Simulation summary

Pt(PF3)4-adsorbed hydroxylated α-Al2O3 (0001) surface, 15.3 bridging OH groups/nm², coverage 0.73 per nm², intact / ωB97M-V//r2SCAN+rVV10 (remark: not checked against measurements) / adsorption energy (negative if bound) -0.78 eV
aqueous oxidation of the Si-Si bond of Si(SiH3)(CH3)(OH)-SiH3 (a cluster model of silicon with carbon) by HO2⁻, 3 further explicit waters, etchant at 1 mol/L, multistep oxidation / ωB97M-V/C-PCM//B3LYP-D4 (remark: this method missed its lab check; the change with temperature is unreliable) / log10(k_Eyring/s⁻¹) per bond at 80 °C with 1 mol/L etchant 7.1
interstitial O in a stack of amorphous Al2O3 between Mo(110) electrodes with 6.2 more O per nm², 1.4 Å from the electrode's outer plane at interface 1, 8.9×10¹³ per cm² / PBEsol (remark: one site in one model; the defect moves or rebonds away from this site) / defect-to-electrode electron transfer (Bader charge analysis) -0.94 / q_B(O), the net Bader charge -1.31 e
nickel–ruthenium neutral-atom pair in isolation, lowest electronic state found, relative to the separate atoms / scalar-relativistic PBE0 (remark: not checked against measurements) / interaction potential at an internuclear distance of 1.3 Å 23.45 eV / interaction potential at an internuclear distance of 1.4 Å 13.50 eV / interaction potential at an internuclear distance of 1.5 Å 7.508 eV / interaction potential at an internuclear distance of 1.6 Å 3.761 eV / interaction potential at an internuclear distance of 1.8 Å -0.322 eV / interaction potential at an internuclear distance of 2 Å -1.553 eV
cubic SrTiO3 [Pm-3m], interstitial Mo / r²SCAN (remark: the spin is unsure; a lower state may be missing) / μ_Mo in the PAW sphere at defect charge state q = +1 2.52 μB
H-terminated Si(100)-(2×1) (one H per dimer atom), Cl atom (bonded to Si of the surface) of reacted GeCl4 (split into Cl3Ge (on Si) and Cl (on Si)), coverage 0.85 per nm² / r2SCAN+rVV10 (remark: other products may be lower) / length of the Cl-Si bond to the substrate 2.08 Å / height above the topmost non-hydrogen atom of the adsorbate-free surface 1.7 Å
low-density amorphous structure of InGaZnO4 at 4.75 grams per cubic centimetre, O atom (neighbours Ga at 1.88 Å (which has 4 O), Ga at 1.91 Å (4 O), In at 2.29 Å (5 O); 2.28 Å from the defect) at an O vacancy (charge +2; the missing O was bonded to 2 In and 1 Ga; nearest metals In at 1.9 Å, In at 2.5 Å, Ga at 2.7 Å, Ga at 3.4 Å and In at 3.8 Å) / r²SCAN (remark: not checked against measurements; a learned potential made the glass; without the cell's charged background, about 0.2 eV higher per unit of positive charge; with the core hole its sign may differ) / initial-state contribution to the O 1s binding energy shift from the average over O atoms in the defect-free film 0.76 eV / initial-state oxygen 1s core-electron binding energy minus that of the same atom without the defect 0.59 eV
Gd-doped monoclinic ZrO2 (P21/c) with Gd on 6.25% of cation sites and charge-compensating vacancies on 1.56% of O sites, stress-free, one quasi-random Zr30Gd2O63 cell / PBEsol (remark: not checked against measurements) / ΔE relative to the polar Pca2_1 phase -40.8 meV per formula unit
gas-phase reaction Ga(NEt2)3 + HF → GaF(NEt2)2 + HNEt2 / ωB97M-V//PBE0-D3(BJ) (remark: not checked against measurements) / heat of reaction at 298 K (ΔH, negative if exothermic) -62.1 kJ/mol / reaction Gibbs free energy at 298 K and 1 bar -79 kJ/mol / reaction Gibbs free energy at 500 K and 1 bar -92 kJ/mol / reaction Gibbs free energy at 700 K and 1 bar -103 kJ/mol
amorphous mixed oxide of indium, gallium and zinc in the atomic proportions 4:2:3, O atom (bonded to 2 In and 2 Zn; 2.98 Å from the defect) at interstitial H (charge +1; as a hydroxyl; nearest metals Zn at 2.4 Å, In at 2.5 Å, Zn at 2.5 Å, In at 2.6 Å and In at 2.6 Å) / r²SCAN (remark: such values missed their lab check; a learned potential made the glass) / ¹⁷O C_Q -2.96 MHz / quadrupolar asymmetry parameter η_Q 0.58
hexagonal ruthenium [P6_3/mmc, No. 194], Cu replacing Ru at the coherent twin interface with (10-12) twin plane / RPBE on r2SCAN geometries (remark: not checked against measurements; the reference site may not be converged) / E_seg at the tighter in-plane site of the fault, negative for binding -0.388 eV
a free-standing (011) film of 8 cation layers cut from non-polar orthorhombic (Pbcn) ZrO2, indexed on a 5.0 × 5.6 × 5.2 Å cell, with 2 H2O taken up on each face per 38 Å² cell / one-shot HSE06 on r2SCAN+rVV10 orbitals and geometries (remark: not checked against measurements; the Pbcn crystal isn't quite a minimum; it may have no barrier to the lower form; sensitive to the arrangement of H; only metastable; the k-mesh can miss a band edge) / ionisation energy I (mean of top and bottom faces) 7.79 eV / electron affinity E_vac − E_C (avg. of both sides) 1.92 eV / computed E_g (counting any surface states) 5.9 eV